DFT results

| Compound | Symmetry | Theory | Atomic volume [A^3/atom] |
|---|---|---|---|
| Sb3O4F | P2/c | r2SCAN+rVV10 | 15.9 |
| BaHfF6 | R-3 | HSE | 15.5 |
| LiCo3Ge2O8 | R-3m | r2SCAN+U | 9.9 |
| Rb4Li2Y3H11 | I4mm | GGA-PBE | 19.9 |
| CaY2Se4 | P2/m | HSEsol | 27.6 |
| CoMn3Se4 | I-42m | r2SCAN+rVV10 | 23.6 |
| U3IrHg5 | P-62m | GGA-PBE | 22.6 |
| Hf2ZrBeN | Cmcm | r²SCAN | 15.6 |